First-principles data

Crystal, Symmetry, Functional, Lowest Γ-point phonon frequency excluding acoustic modes (imaginary reported as negative) [cm^-1]
Cd2HgF6, Immm, PBEsol, 75.68
Si3C2Ge, I-4m2, PBEsol, 112.4
TiNbC, "P3m1, #156", PET-MAD-S 1.6 (machine-learned potential), 195.6
Ti3S4, "P63/m, #176", PET-MAD-S 1.6 (machine-learned potential), 108.1
WMo2Se6, "Cm, #8", PET-OMat-S+D3(BJ) (machine-learned potential), 88.47
PtPdZn2, Cmcm, PET-OMAD-S (machine-learned potential), 71.97
TiWO5, "Pmn21, #31", MACE-MPA-0 (machine-learned potential), 35.96
KCuS2, "Cmcm, #63", PBEsol, 19.17
HfSnS4, "P21, #4", PBEsol, 58.48
FePd, P63/mmc, MEAM (force field), 56.62
Co2PBr, "P-6m2, #187", MACE-MPA-0 (machine-learned potential), 57.87
NbMoCr2N2, "P4mm, #99", PET-OMat-S (machine-learned potential), 128.7
Sb2SSeTe, "R3m, #160", MACE-MPA-0+D3(BJ) (machine-learned potential), 61.11
In4S3Te3, Cm, PET-OMat-S+D3(BJ) (machine-learned potential), 22.00
FePd2Ni4, "C2/m, #12", EAM (force field), 90.38
KLaTi2O6, "I-42m, #121", MACE-MPA-0+D3(BJ) (machine-learned potential), -65.64
In2GaP2Sb, "P3m1, #156", PBE, 35.02
MnFe2Co, P4mm, PBE, 192.1
Ta2WCN2, "Amm2, #38", PBE, 146.4
W3S4Se2, "Cm, #8", MACE-MPA-0+D3(BJ) (machine-learned potential), 82.30
NbMoSe4, "Pmmn, #59", PBE+D3(BJ), 25.02
VNbO4, "P-421m, #113", CHGNet 0.3.0 (machine-learned potential), -29.50
NiAgCu2, P-3m1, EAM (force field), 51.91
In2SeS, P63mc, PBE+D3(BJ), 19.76
TiPdSi2, "P21/m, #11", PET-OMat-S (machine-learned potential), 81.89
BaMg2Tl, "Fm-3m, #225", PBEsol, 70.28
FeCoNiAl, "P4mm, #99", PET-OMat-S (machine-learned potential), 182.6
ordered InTe0.5Se0.5, "R3m, #160", MACE-MPA-0+D3(BJ) (machine-learned potential), 36.47
ScNbC2, "R-3m, #166", PET-OMAD-S (machine-learned potential), 203.5
ordered RuGe0.5Si0.5, "P21, #4", PET-OMAD-S (machine-learned potential), 124.2
NiAgIn4, "I422, #97", SevenNet-0 (machine-learned potential), 29.23
AuCuSn2, "Imm2, #44", MACE-MPA-0 (machine-learned potential), 34.58